Simulation summary

Compound, Symmetry, Case, Method, Remark, Result
SrMg3SiN4, Cm, -, MS-PBEl, doubtful, hole effective mass (harmonic mean over directions) 1.192 mₑ
antifluorite dimagnesium carbide, -, -, optB88-vdW, -, hole effective mass (harmonic mean over directions) 0.347 mₑ
AlB3P3As, Cm, -, HLE17, -, hole effective mass (harmonic mean over directions) 0.385 mₑ
NiPdS4Sr2, C2/m, -, r2SCAN, doubtful: the gap is so narrow that the bands may be inverted, hole effective mass (harmonic mean over directions) 2.929 mₑ
Al2SSe2, I41md, -2.4% uniaxial strain along [110], PBEsol, -, hole effective mass (harmonic mean over directions) 0.549 mₑ; elastic strain energy 0.358 meV/atom; uniaxial stress (tension positive) -0.169 GPa
HIrS2, Pmn21, -, LDA, -, hole effective mass (harmonic mean over directions) 0.237 mₑ
CdCs4Ge2Zn, C2/m, -1.5% biaxial strain in the (001) plane, r2SCAN, -, hole effective mass (harmonic mean over directions) 0.591 mₑ; elastic strain energy 1.585 meV/atom; direction-averaged in-plane stress σip (positive for tension) -0.399 GPa
Cs2SrCdSb2, P-4m2, -, LDA, -, hole effective mass (harmonic mean over directions) 0.690 mₑ
argon (Ar), Fm-3m, at 4 GPa, r²SCAN+rVV10, doubtful, hole effective mass (harmonic mean over directions) 1.530 mₑ
ZrSi2GeO8, Cm, -, rSCAN, -, hole effective mass (harmonic mean over directions) 2.566 mₑ
C26H10F4S4, P21/c, at 0.5 GPa, r²SCAN+rVV10, -, hole effective mass (harmonic mean over directions) 4.502 mₑ
Br2CuFeI2, P1, +2% biaxial strain in the (001) plane, HSE03, -, hole effective mass (harmonic mean over directions) 2.397 mₑ; largest on-site spin moment 3.920 μB
cubic hafnium(IV) nitride, -, -1.2% uniaxial strain along [111], r2SCAN, -, hole effective mass (harmonic mean over directions) 0.541 mₑ; elastic strain energy 1.401 meV/atom; uniaxial stress (tension positive) -3.541 GPa
carbon disulphide (CS2), Cmce, at 1 GPa, rVV10, doubtful, hole effective mass (harmonic mean over directions) 0.859 mₑ
ZnAl2S2TeSe, P1, -, r2SCAN, -, hole effective mass (harmonic mean over directions) 1.001 mₑ; median optical excitation energy 6.157 eV
F6PbRbRh, F-43m, at 6 GPa, HSE06, doubtful, hole effective mass (harmonic mean over directions) 5.101 mₑ
magnesium orthosilicate (Mg2SiO4), C2/m, -, r2SCAN, -, hole effective mass (harmonic mean over directions) 4.388 mₑ; median optical excitation energy 13.30 eV
CdPb2S2Se, Imm2, +1.5% shear strain between [001] and [100], GLLB-SC, -, hole effective mass (harmonic mean over directions) 0.291 mₑ
C4H12Si, Pnma, at 4 GPa, non-SCC DFTB+LJ (tight binding), doubtful, hole effective mass (harmonic mean over directions) 8.776 mₑ
C13H11Br2N2Sb, Cm, -, LDA, doubtful, hole effective mass (harmonic mean over directions) 5.067 mₑ
InN4ScY2, Pmm2, -, r2SCAN, -, hole effective mass (harmonic mean over directions) 0.418 mₑ
BaSrSbBr, R3m, -, r2SCAN, -, hole effective mass (harmonic mean over directions) 0.646 mₑ; Hill-averaged shear modulus GH 12.75 GPa; VRH-averaged elastic modulus E 32.31 GPa; elastic modulus C11 45.31 GPa; elastic modulus C12 17.17 GPa
wolframite-type magnesium tungsten oxide, -, "-1.5% uniaxial strain along [010], other dimensions held", HSE06, doubtful, hole effective mass (harmonic mean over directions) 2.256 mₑ
C16H4F6P2Se2, P-1, -, vdW-DF, -, hole effective mass (harmonic mean over directions) 2.742 mₑ
tetragonal strontium hafnate, -, +1.5% uniaxial strain along [110], HSE06, doubtful: two programs disagree under PBEsol, hole effective mass (harmonic mean over directions) 2.049 mₑ
As2TeZn, R3m, -0.5% biaxial strain in the (0001) plane, r²SCAN+D3(BJ), -, hole effective mass (harmonic mean over directions) 0.251 mₑ; elastic strain energy 0.503 meV/atom; direction-averaged in-plane stress σip (positive for tension) -0.583 GPa
Al2As5B4P, Cm, -, TASK, -, hole effective mass (harmonic mean over directions) 0.325 mₑ
ilmenite zinc metastannate, -, -, PBEsol, -, hole effective mass (harmonic mean over directions) 2.536 mₑ
CdMg7S6Se2, P3m1, +1% biaxial strain in the (0001) plane, MS0, -, hole effective mass (harmonic mean over directions) 0.709 mₑ
CsCu2P, I41/amd, at 2 GPa, r2SCAN, doubtful, hole effective mass (harmonic mean over directions) 0.811 mₑ
Pb5SrTe6, C2/m, -, r2SCAN, doubtful, hole effective mass (harmonic mean over directions) 0.224 mₑ
F6In2Ti, C2/m, -, WC, -, hole effective mass (harmonic mean over directions) 0.711 mₑ